Simulation summary

Crystal  Symmetry  System  Functional  Remark  log₁₀ Keq for the pairing reaction X + Y ⇌ XY at 100 °C (dilute limit, concentrations normalized per host atom)  log₁₀ Keq for the pairing reaction X + Y ⇌ XY at 400 °C (dilute limit, concentrations normalized per host atom)
Ru  P63/mmc  Ti-P pair (Ti on Ru's site and P on Ru's site), 96-site supercell  PBEsol on rescaled r2SCAN geometries  not checked against measurements; the interaction reaches far, so further shells and periodic images may matter; only an order of magnitude, with no vibrational entropy  3.5  2.4
cubic Cu (copper)  No. 225  substitutional-interstitial Rh-N pair (Rh on the Cu site), 108-site supercell  RPBE on rescaled r2SCAN geometries  not checked against measurements; only an order of magnitude, with no vibrational entropy  2.9  2.1